zinc-blende AlAs (F-43m), Si on Al's site next to Si on Al's site, charge 0 | r2SCAN (remark: such values missed their lab check, which had only other elements; one k-point can split like atoms by about 0.3 eV) | initial-state Al 2p BE shift vs. the perfect crystal (avg. of 2 atoms, 3.4 Å from defect center) 0.15 eV | ΔE_B(Al 2p) w.r.t. perfect bulk (initial-state approx., 1 atom, 3.7 Å from defect center) -0.10 eV | initial-state Al 2p BE shift vs. the perfect crystal (avg. of 2 atoms, 4.4 Å from defect center) -0.14 eV | ΔE_B(Al 2p) w.r.t. perfect bulk (initial-state approx., 1 atom, 4.9 Å from defect center) -0.13 eV
wurtzite aluminium nitride, complex of substitutional germanium on the aluminum site and substitutional gallium on the aluminum site, charge state +1 | r2SCAN (remark: such values missed their lab check, which had only other elements) | ΔE_B(Al 2p) w.r.t. perfect bulk (initial-state approx., 1 atom, 3.5 Å from defect center) 0.56 eV | ΔE_B(Al 2p) w.r.t. perfect bulk (initial-state approx., 1 atom, 3.9 Å from defect center) 0.33 eV | initial-state Al 2p BE shift vs. the perfect crystal (avg. of 2 atoms, 4.1 Å from defect center) 0.31 eV | initial-state Al 2p BE shift vs. the perfect crystal (avg. of 2 atoms, 4.4 Å from defect center) 0.30 eV | ΔE_B(Al 2p) w.r.t. perfect bulk (initial-state approx., 1 atom, 4.5 Å from defect center) 0.52 eV